trigonal rubidium lithium tin chloride (RbLiSnCl$_{6}$) (P312), (11-20) surface plane, film thickness 13.0 Å / PBEsol+D3(BJ) / valence band maximum below the vacuum level 6.0 eV
monoclinic Sb$_{2}$STe$_{2}$ (P2/m), free-standing 2D crystal, 2L / r²SCAN+D3(BJ) / valence band maximum below the vacuum level 5.1 eV
AuBiAs (P213), (001) surface, 6.6 Å film / GGA-PBEsol / valence band maximum below the vacuum level 4.6 eV
monoclinic Hf$_{4}$SnSe$_{9}$Te (Cm), free-standing 2D crystal, 2L / HSE06+D3 / valence band maximum below the vacuum level 5.8 eV
calcium diiodide (CaI$_{2}$), Se incorporated on the I sublattice in a sheet, on 1 of 24 sublattice sites / r²SCAN+rVV10 / valence band maximum below the vacuum level 6.9 eV
LaYS3 (P21/m), (010) surface, 11.9 Å film / r²SCAN+SOC / valence band maximum below the vacuum level 5.5 eV
tetragonal ordered Li$_{2}$S$_{0.5}$Se$_{0.5}$ (101) surface (P4/mmm), film thickness 10.0 Å / vdW-DF2 / valence band maximum below the vacuum level 4.9 eV
monoclinic intermetallic LaRuSn (001) surface (C2/m), film thickness 5.0 Å / HSE06 hybrid DFT / valence band maximum below the vacuum level 2.8 eV
tetragonal thallium zinc fluoride (Tl$_{2}$ZnF$_{4}$) (I4/mmm), (001) surface plane, film thickness 6.9 Å / HSE06 hybrid DFT / valence band maximum below the vacuum level 6.9 eV
tetragonal rubidium calcium antimonide (RbCaSb) (P4/nmm), (100) surface plane, film thickness 16.0 Å / vdW-DF3-opt2 / valence band maximum below the vacuum level 3.6 eV
tetragonal ordered Hg$_{0.5}$Zn$_{0.5}$O (110) surface (I-42d), film thickness 3.5 Å / GGA-PBEsol / valence band maximum below the vacuum level 6.2 eV
MgHg2ZnTe4 (R3m), (11-20) surface, 9.0 Å film / vdW-DF-cx / valence band maximum below the vacuum level 5.3 eV
trigonal scandium indium tin fluoride (ScInSnF$_{6}$) (P3), free-standing 2D crystal, 2L / vdW-DF-C09 (remark: doubtful) / valence band maximum below the vacuum level 7.6 eV
orthorhombic CdHg$_{2}$S$_{2}$Se (010) surface (Cmc2$_{1}$), film thickness 3.6 Å / r2SCAN meta-GGA / valence band maximum below the vacuum level 5.6 eV
tetragonal Cs$_{2}$OsO$_{2}$Cl$_{4}$ (100) surface (I4/mmm), film thickness 3.6 Å / r²SCAN+rVV10 / valence band maximum below the vacuum level 6.0 eV
monoclinic vanadium cadmium chloride (V$_{2}$CdCl$_{6}$) (C2/m), free-standing 2D crystal, 1L / HISS (remark: not the ground state) / valence band maximum below the vacuum level 7.4 eV